r2SCAN+rVV10 on rev-vdW-DF2 geometries gives an ordered monolayer of the amine C12H27N (R-NH2 → RNH2*, R = dodecyl) on bare tetragonal SrTiO3(001), TiO2-ended (3.3 molecules per nm², 1 per cell) (remark: this kind of calculation missed its lab check; such changes were mostly too negative) a work function change upon coating (vacuum level shift, no band bending) of -2.25 eV. BEEF-vdW on rev-vdW-DF2 geometries gives an ordered monolayer of the carboxylic acid C13H26O2 (R-COOH → RCOO* + ½ H2, R = dodecyl) on clean W(110) (molecular coverage 4.72 nm⁻², 1 per periodic cell) (remark: this kind of calculation missed its lab check; such changes were mostly too negative; a carboxylate has bent over, and binds through its carbon too) a Φ_coated − Φ_uncoated of -1.06 eV. BEEF-vdW on rev-vdW-DF2 geometries gives an ordered monolayer of the phosphonic acid C10H6F17O3P (R-PO(OH)2 → RPO3H* + H*, R = 1H,1H,2H,2H-perfluorodecyl, H* on a surface anion) on clean rutile GeO₂ (110) surface (molecular coverage 2.8 nm⁻², 1 per periodic cell) (remark: this kind of calculation missed its lab check; sensitive to the slab's thickness; such changes were mostly too negative) a work function change upon coating (vacuum level shift, no band bending) of -0.87 eV. BEEF-vdW on rev-vdW-DF2 geometries predicts that an ordered monolayer of the phosphonic acid C6H2F5O3P (R-PO(OH)2 → RPO3H* + ½ H2, R = pentafluorophenyl) on clean RuAl(110) (molecular coverage 3.19 nm⁻², 2 per periodic cell) (remark: this kind of calculation missed its lab check; r2SCAN+rVV10's magnetism here may be an artefact; such changes were mostly too negative) has a Φ_coated − Φ_uncoated of -0.19 eV. r2SCAN+rVV10 on rev-vdW-DF2 geometries gives an ordered monolayer of the phosphonic acid C11H26NO3P (R-PO(OH)2 → RPO3H* + H*, R = 11-aminoundecyl, H* on a surface anion) on α-Al₂O₃ (surface orientation (0001), no adsorbates) (molecular coverage 2.56 nm⁻², 1 per periodic cell) (remark: this kind of calculation missed its lab check; such changes were mostly too negative; protons moved, so the layer isn't quite the equation's product; includes a rearrangement of the surface) a work function change upon coating (vacuum level shift, no band bending) of -0.05 eV. optB88-vdW on rev-vdW-DF2 geometries gives an ordered monolayer of the thiol C10H5F17S (R-SH → RS* + ½ H2, R = 1H,1H,2H,2H-perfluorodecyl) on clean NiAl(110) (molecular coverage 2.89 nm⁻², 1 per periodic cell) (remark: this kind of calculation missed its lab check; such changes were mostly too negative; noisy by about 0.05 eV) a Φ_coated − Φ_uncoated of 0.00 eV.